Computed values

[DFT-HSE06] alpha-Al2O3 [R-3c], interstitial Ir, charge -2, spin 1/2, about C1 symmetry, nucleus: Ir with 4 Al at 2.21 to 2.53 Å and 4 O at 2.28 to 2.51 Å, part of the defect and with the most spin (remark: transition-metal guests' couplings missed their lab check; a lower, rearranged state exists; the orbital term is left out, and may be large; the isotropic part lacks core polarization; in a test radical the isotropic part was over 25% off the all-electron value): anisotropic ¹⁹³Ir hyperfine constant b (A∥ = a + 2b) = 9.76 MHz